Simulation summary

* calcite calcium carbonate, neutral Ca-site vacancy (V_Ca), relative to the pure elements, supercell of 40 atoms: r²SCAN formation enthalpy 10.9 eV
* In3AlGa2N6 (space group Cm): GGA-PBE (remark: doubtful: it includes the strain energy of another functional's geometry) E_mix (ref. InGaN2 and InAlN2, both R3m) -0.733 meV/atom
* Ti2N2ClBr, neutral Br antisite on the Cl site (Br_Cl) in a sheet, 24-atom supercell: GGA-PBE thickness excluding van der Waals radii 5.544 Å, average displacement of first-nearest-neighbor atoms away from the defect site 0.008 Å, maximum change in position of a host atom 0.030 Å
* Ta2VN3(10-11) slab (space group P-62m), slab thickness = 9.6 Å: GGA-PBEsol mean nearest-neighbour distance 1.960 Å, film thickness measured between the outermost atomic centers 8.780 Å, minimum atomic pair distance r_min 1.866 Å
* zinc monoxide (ZnO) (space group P42/mnm), (100) face, slab thickness = 5.6 Å: LDA specific surface energy 0.8 J/m^2
* 2H-WSSe (space group P63mc), nanosheet, N = 2 layers: r²SCAN (remark: doubtful) VBM depth below vacuum 5.9 eV
* TiMoS2Se2 (space group P3m1), As on the Se site (As_Se) (next to 3 Ti), substitution level 1/8: rev-vdW-DF2 average DOS within approximately ±0.4 eV of the Fermi level 0.372 states/eV per atom
* rock-salt YSb (space group Fm-3m), (110) surface, 8.7 Å film: rev-vdW-DF2 (remark: doubtful: it includes the strain energy of another functional's geometry) specific surface energy 1.2 J/m^2
* LaNdH6 (space group R-3m), Y on the Nd site (Y_Nd), substitution level 1/4: GGA-PBE unit-cell parameter a 3.848 Å, unit-cell parameter c 18.86 Å, avg. dopant–NN distance (8 neighbors) 2.266 Å, change in average atomic volume -1.328 %
* PdNiSi4(11-20) slab (space group R-3m), slab thickness = 3.9 Å: GGA-PBEsol mean nearest-neighbour distance 2.356 Å, film thickness measured between the outermost atomic centers 2.249 Å, minimum atomic pair distance r_min 2.286 Å
* GeSc2SeTe3(010) slab (space group Imm2), slab thickness = 11.6 Å: r²SCAN VBM depth below vacuum 4.7 eV
* MgCd3Zn2O6 (space group P3m1), In on the Zn site (In_Zn) (site 1 of 2), substitution level 1/6: GGA-PBEsol theoretical highest occupied to lowest unoccupied eigenvalue gap 0.000 eV
* Mo2AlC MAX phase, neutral Al-site vacancy (V_Al), relative to the pure elements, supercell of 32 atoms: WC (remark: doubtful: it includes the strain energy of another functional's geometry) formation enthalpy 2.6 eV
* CdSiN2 (space group R3m): WC (remark: doubtful: it includes the strain energy of another functional's geometry) E_f -0.2 eV per atom
* LuScSi2O7 (space group C2), neutral O-site vacancy (V_O) (site 3 of 4), relative to the pure elements, supercell of 33 atoms: MACE-MPA-0 (machine-learned potential) formation enthalpy 5.8 eV
* ordered Ge1.5Si1.5N4 (space group C2), Nb on the Ge site (Nb_Ge) (site 1 of 2), substitution level 1/6: GGA-PBE total spin magnetic moment of the cell 0.999 Bohr magnetons, maximum spin magnetic moment on a single atom 0.644 Bohr magnetons
* W4Mo3(101) slab (space group I4/mmm), slab thickness = 9.3 Å: EAM (force field) specific surface energy 2.9 J/m^2
* CsH2PO4 (space group P21/m), neutral Cs vacancy, 32-atom cell: GGA-PBEsol total spin magnetic moment of the cell 1 Bohr magnetons, maximum spin magnetic moment on a single atom 0.137 Bohr magnetons
* ordered ZnSe0.5Te0.5 (space group P3m1), P on the Te site (P_Te), substitution level 1/9: GGA-PBEsol unit-cell parameter a 4.081 Å, unit-cell parameter c 6.779 Å, avg. dopant–NN distance (4 neighbors) 2.297 Å, change in average atomic volume -2.290 %
* HfZrTaNb2N5 (space group Imm2): GGA-PBE cell volume per atom 11 Å³/atom
* Pb3SSeTe(010) slab (space group Imm2), slab thickness = 9.5 Å: GGA-PBE EA 3.8 eV
* WTi3Se5Te2S (space group P3m1): optB88-vdW average DOS within approximately ±0.4 eV of the Fermi level 0.490 states/eV per atom
* beta-molybdenum monoboride (space group Cmcm): r2SCAN+rVV10 average DOS within approximately ±0.2 eV of the Fermi level 0.424 states/eV per atom, average Fermi velocity 6.081 10⁵ m/s
* Ga3Se2S, sheet: GGA-PBE VBM depth below vacuum 5.9 eV
* GeSSe, nanosheet: HSE06@PBE (remark: doubtful) VBM depth below vacuum 6.5 eV
* In3GaScAlN6 (space group Cm): PET-OMAD-S (machine-learned potential) cell volume per atom 14 Å³/atom
* half-Heusler LuPtBi(110) slab, slab thickness = 9.4 Å: optB88-vdW work function Φ 3.9 eV
* Sr3VRuO7 (space group I4mm), neutral vanadium interstitial, 24-atom supercell: r²SCAN average DOS within approximately ±0.4 eV of the Fermi level 0.385 states/eV per atom, spin polarization around the Fermi energy 49.19 %, total spin magnetic moment of the cell 6.824 Bohr magnetons, maximum spin magnetic moment on a single atom 1.650 Bohr magnetons
* Fe2NiSi(110) slab (space group F-43m), slab thickness = 7.9 Å: GGA-PBEsol average DOS within approximately ±0.2 eV of the Fermi level 0.866 states/eV per atom, spin polarization around the Fermi energy -31.99 %, maximum spin magnetic moment on a single atom 2.801 Bohr magnetons
* fluorite-type plumbous fluoride, Ag on the Pb site (Ag_Pb), substitution level 1/8: MACE-MPA-0 (machine-learned potential) ΔE_sub 3.7 eV
* Ga3Al2PAs4(11-20) slab (space group R3m), slab thickness = 6.0 Å: PBE+D3(BJ) EA 4.8 eV
* ordered Cd0.2Zn0.8Se (space group I-4m2): optB88-vdW cell volume per atom 25 Å³/atom